Computed values

Task: estimate the PET-OMAD-S (machine-learned potential) result for a (0 1 0) slab of MnP-type PdSi in Pnma (5.2 Å film).
Answer: surface formation energy 1.5 J/m²

Q: What does MACE-MPA-0 (machine-learned potential) give for a (0001) slab of alpha-Zr in P63/mmc (7.7 Å film)?
A: The surface formation energy is 1.4 J/m².
Measurements on Zr (α (hcp), P63/mmc) find a mean surface energy of 1.9 J/m².

Q: What does GGA-PBEsol give for a (1 0 0) slab of ZrTiO4 in Pmn21 (5.8 Å film)?
A: The electron affinity is 3.4 eV.

Task: estimate the DFT-LDA result for a (11-20) slab of Cd3Se2Te in P3m1 (9.0 Å film).
Answer: electron affinity 4.5 eV

Q: What does HSE03 give for In3GaSe4 in Cm (under +1% of biaxial strain in the (10-10) plane) (remark: doubtful: the step to a band edge, which was taken from another method's bands, may not hold here)?
A: The calculated largest eigenvalue gap in the neighborhood of the Fermi level is 0.580 eV and the calculated E_gap (HOMO-LUMO) is 0.580 eV.

Q: What does DFT-LDA give for a sheet of InGaSe2 in P63mc (2 layers) (remark: doubtful)?
A: The ionization potential (IP) is 5.5 eV.

Q: What does DFT-LDA give for a neutral Pt vacancy (next to 6 Te) in PtSTe in P-3m1 (24-atom cell)?
A: The electronic density of states near the Fermi level (within about 0.4 eV) is 0.306 states/eV per atom.

Task: estimate the PET-OMat-S (machine-learned potential) result for Bi_Ti in 1T-TiSe2 (1 in 9) (remark: doubtful: it includes the strain energy of another functional's geometry).
Answer: substitutional energy 3.4 eV

Task: estimate the WC result for a neutral Co vacancy in fluorite-type CoSi2 in Fm-3m (24-atom cell, Co-rich) (remark: doubtful: it includes the strain energy of another functional's geometry).
Answer: ΔE_f 2.7 eV

Q: What does GGA-PBE give for Al2PAs in Cm?
A: The atomic volume is 22 Å³/atom.

Q: What does GGA-PBE give for Al_Ir (site 1 of 2) in WIr3O8 in Immm (1 in 6)?
A: The substitutional energy is -5.6 eV.

Q: What does GGA-PBEsol give for V_Ti^0 in GeTiO4 in F-43m (24-atom cell)?
A: The total magnetization of the cell is 4 μ_B.

Task: estimate the r2SCAN+rVV10 result for a sheet of MoSeTe in P63mc (2 layers).
Answer: m_e* 0.58 mₑ

Task: estimate the DFT-LDA result for CoNiAl2 in P4/mmm.
Answer: electronic density of states near the Fermi level (within about 0.2 eV) 0.546 states/eV per atom and mean Fermi velocity ⟨v_F⟩ 3.960 10⁵ m/s

Task: estimate the GGA-PBE result for a (1 0 0) slab of Ti2GaSeS2 in C2 (3.5 Å film) (remark: doubtful: it includes the strain energy of another functional's geometry).
Answer: surface formation energy 0.5 J/m²

Task: estimate the PET-MAD-S 1.6 (machine-learned potential) result for the (010) surface of RhCuAl2 in C2/m (8.6 Å film).
Answer: surface formation energy 1.8 J/m²

Q: What does GGA-PBEsol give for a (010) film of Fe2Co (about 8 Å thick ({110} on the underlying cubic axes))?
A: The a-axis lattice constant is 2.791 Å, the lattice parameter b is 11.88 Å, the average nearest-neighbor distance is 2.389 Å and the thickness between the outermost atoms is 5.983 Å.

Q: What does PBE+D3(BJ) give for a sheet of MoSSe in Cm (1 layer)?
A: The electron affinity is 4.0 eV.

Task: estimate the GGA-PBE result for a (0001) slab of Mn3Ge in P63/mmc (6.3 Å film).
Answer: E_vac − E_F 4.5 eV

Task: estimate the CHGNet 0.3.0 (machine-learned potential) result for the (001) surface of rock-salt TiN in Fm-3m (10.6 Å film).
Answer: surface formation energy 0.8 J/m²

Q: What does r2SCAN meta-GGA give for a (1 1 0) slab of MgHfN2 in I-42d (8.6 Å film)?
A: The electron affinity is 2.4 eV.

Q: What does GGA-PBEsol give for a (11-20) slab of PbSbAsO6 in P312 (7.7 Å film)?
A: The ionization potential (IP) is 7.2 eV.

Task: estimate the HSE06 hybrid DFT result for V_Sn^0 in ZrPdSn in F-43m (24-atom cell) (remark: doubtful: the step to a band edge, which was taken from another method's bands, may not hold here).
Answer: calculated E_gap (HOMO-LUMO) 0.000 eV

Task: estimate the GGA-PBEsol result for Co_Ru in Ru2Ni in P-3m1 (12.5% Co).
Answer: a-axis lattice constant 2.604 Å, c 6.265 Å, average of the 12 shortest interatomic distances from the doping site 2.578 Å and volumetric strain based on volume per atom -2.401 %